According to vdW-DF-cx, a film with its surfaces parallel to the (110) planes of ZrAu2 (about 10 Å thick) has a workfunction of 4.5 eV. At the HISS level, a (101) film of RuIrCu (about 10 Å thick) shows a workfunction of 4.6 eV.